DFT results

crystal  space group  functional  bulk modulus K [GPa]
Lu2Sn2O7  C2/m  DFT-PBEsol  117